First-principles data

gas-phase dissociative ionization e⁻ + Cu(acac)(PF3) → Cu(acac) + PF3⁺ + 2 e⁻, acac: acetylacetonato
functional: ωB97M-V//ωB97X-D3(BJ)
remark: not checked against measurements
0 K thermochemical limit for the reaction: 12.72 eV

reaction AlHFCl(g) + e⁻ → AlHF⁻(g) + Cl(g)
functional: PBE0-D3(BJ)//ωB97X-D3(BJ)
remark: not checked against measurements
0 K thermochemical limit for the reaction: 3.73 eV

dissociative electron attachment to gas-phase Rh(NH2)2 producing Rh(NH2)⁻ and NH2
functional: ωB97M-V//ωB97X-D3(BJ)
remark: not checked against measurements; spin-contaminated
0 K thermochemical limit for the reaction: 2.08 eV

electron-impact ion-pair formation of Pb⁺ and F⁻ from gas-phase PbF
functional: B2GP-PLYP-D3(BJ)//ωB97X-D3(BJ)
remark: not checked against measurements
0 K thermochemical limit for the reaction: 7.70 eV

the gas-phase dissociative ionization e⁻ + SiF(NH2) → Si(NH2) + F⁺ + 2 e⁻
functional: r2SCAN-D4//ωB97X-D3(BJ)
remark: not checked against measurements
0 K thermochemical limit for the reaction: 23.74 eV

the gas-phase dissociative electron attachment e⁻ + TiCl3(OH) → TiCl3⁻ + OH
functional: B2GP-PLYP-D3(BJ)//ωB97X-D3(BJ)
remark: not checked against measurements
0 K thermochemical limit for the reaction: 2.51 eV

appearance of F⁺ from gaseous VF5 under electron impact (co-products: VF4 + 2 e⁻)
functional: ωB97M-V//ωB97X-D3(BJ)
remark: not checked against measurements; a structure keeps a stray imaginary mode
0 K thermochemical limit for the reaction: 19.82 eV

gas-phase dissociative electron attachment e⁻ + Ta(OEt) → Ta + OEt⁻
functional: CCSD(T)//ωB97X-D3(BJ)
remark: not checked against measurements; includes a large, rough spin-orbit shift; spin-contaminated; an atom's spin-orbit lowering may be too small
0 K thermochemical limit for the reaction: 2.80 eV

the gas-phase dissociative ionization e⁻ + SnHI2 → SnHI⁺ + I + 2 e⁻
functional: B2GP-PLYP-D3(BJ)//ωB97X-D3(BJ)
remark: not checked against measurements
0 K thermochemical limit for the reaction: 10.04 eV

reaction OsO2F(g) + e⁻ → OsO2⁻(g) + F(g)
functional: ωB97M-V//ωB97X-D3(BJ)
remark: not checked against measurements
0 K thermochemical limit for the reaction: 2.04 eV

gas-phase dissociative ionization e⁻ + Si(iPr)Cl2 → Si(iPr)Cl + Cl⁺ + 2 e⁻
functional: ωB97M-V//ωB97X-D3(BJ)
remark: not checked against measurements
0 K thermochemical limit for the reaction: 16.30 eV

gas-phase DEA channel Mn(OH)2 + e⁻ → Mn(OH) + OH⁻
functional: ωB97M-V//ωB97X-D3(BJ)
remark: not checked against measurements
0 K thermochemical limit for the reaction: 2.69 eV

the gas-phase ion-pair formation e⁻ + RhCp(PMe3) → RhCp⁻ + PMe3⁺ + e⁻
functional: r2SCAN-D4//ωB97X-D3(BJ)
remark: not checked against measurements; a ground state's spin is unsure
0 K thermochemical limit for the reaction: 8.96 eV

dissociative electron attachment to gas-phase GaH3(PH3) producing GaH3⁻ and PH3
functional: ωB97M-V//ωB97X-D3(BJ)
remark: not checked against measurements
0 K thermochemical limit for the reaction: 0.18 eV

gas-phase dissociative electron attachment e⁻ + SiEt3 → SiEt2⁻ + C2H5
functional: ωB97M-V//ωB97X-D3(BJ)
remark: not checked against measurements
0 K thermochemical limit for the reaction: 1.96 eV

the gas-phase dissociative electron attachment e⁻ + CoF(NH2) → Co(NH2) + F⁻
functional: ωB97M-V//ωB97X-D3(BJ)
remark: not checked against measurements; spin-contaminated
0 K thermochemical limit for the reaction: 1.98 eV

gas-phase dissociative electron attachment e⁻ + InH(NMe2)2 → In(NMe2)2⁻ + H
functional: B2GP-PLYP-D3(BJ)//ωB97X-D3(BJ)
remark: not checked against measurements
0 K thermochemical limit for the reaction: 0.86 eV

gas-phase dissociative ionization e⁻ + SiMe2(OSiH3) → SiMe2⁺ + SiH3O + 2 e⁻
functional: ωB97M-V//ωB97X-D3(BJ)
remark: not checked against measurements
0 K thermochemical limit for the reaction: 12.13 eV

gas-phase dissociative ionization e⁻ + Ga(NEtMe)2 → Ga(NEtMe) + NEtMe⁺ (rearranged) + 2 e⁻
functional: ωB97M-V//ωB97X-D3(BJ)
remark: not checked against measurements
0 K thermochemical limit for the reaction: 6.13 eV

the gas-phase dissociative ionization e⁻ + BH(NMe2)2 → BH(NMe2)⁺ + NMe2 + 2 e⁻
functional: CCSD(T)//ωB97X-D3(BJ)
remark: not checked against measurements
0 K thermochemical limit for the reaction: 11.19 eV

the gas-phase dissociative electron attachment e⁻ + SiOI2 → SiOI + I⁻
functional: B2GP-PLYP-D3(BJ)//ωB97X-D3(BJ)
remark: not checked against measurements
0 K thermochemical limit for the reaction: -0.21 eV

the gas-phase dissociative ionization e⁻ + Co(acac) → Co + acac⁺ (rearranged) + 2 e⁻, acac: acetylacetonato
functional: r2SCAN-D4//ωB97X-D3(BJ)
remark: not checked against measurements
0 K thermochemical limit for the reaction: 12.28 eV

gas-phase dissociative ionization e⁻ + As(OMe)3 → As(OMe)2 + OCH3⁺ (rearranged) + 2 e⁻
functional: CCSD(T)//ωB97X-D3(BJ)
remark: not checked against measurements
0 K thermochemical limit for the reaction: 10.57 eV

gas-phase dissociative ionization e⁻ + MoCp(OH)2 → MoCp(OH)⁺ + OH + 2 e⁻
functional: PBE0-D3(BJ)//ωB97X-D3(BJ)
remark: not checked against measurements; a ground state's spin is unsure
0 K thermochemical limit for the reaction: 9.64 eV